Computed values

a free-standing (110) film of 8 cation layers cut from polar orthorhombic (Pca21) ZrO2, polar axis c, at -1.5% biaxial strain, bare by r2SCAN+rVV10 (remark: not checked against measurements) → surface energy (mean of both faces, relative to the equally strained crystal) 2.0 J/m², energy relative to the bulk monoclinic (P21/c) phase without strain 609.3 meV per cation, energy of the equally strained crystal that it was cut from relative to the bulk monoclinic (P21/c) phase without strain 55.3 meV per cation, magnitude of the difference between its faces' vacuum levels 0.00 eV
free-standing (112) slab of tetragonal (P42/nmc) Hf0.5Zr0.5O2 with 8 cation layers, top and bottom each with 2 replacement(s) of one O by 2 F per 37 Å² cell, alternating atomic layers of Hf and Zr, (hkl) in the 3.6 × 3.6 × 5.2 Å setting by r2SCAN+rVV10 (remark: not checked against measurements) → surface energy (mean of both faces, relative to the crystal and free HF and H2O at 0 K) -0.5 J/m², energy relative to the bulk monoclinic (P21/c) phase and free HF and H2O at 0 K -40.3 meV per cation, energy of the crystal that it was cut from relative to the bulk monoclinic (P21/c) phase 94.9 meV per cation, magnitude of the difference between its faces' vacuum levels 0.01 eV
m-HfO2 (001) slab in vacuum (P21/c, 6 cation layers), relaxed in-plane lattice parameters, as-cut surface areas, clean surfaces by r2SCAN+rVV10 (remark: not checked against measurements) → surface energy (mean of both faces) 1.8 J/m², energy relative to the bulk monoclinic (P21/c) phase 498.9 meV per cation, magnitude of the difference between its faces' vacuum levels 0.00 eV
titanium disilicide (TiSi2) [Fddd, no. 70], (110)-oriented surface, outer planes as cut: Si2/Si2/Ti2/Si2 at depths of 0.0/0.7/1.4/2.1 Å, axes: 4.8 × 8.3 × 8.5 Å by r2SCAN+rVV10//rev-vdW-DF2 (remark: not checked against measurements) → surface energy (at mid-range chemical potentials) 2.0 J/m²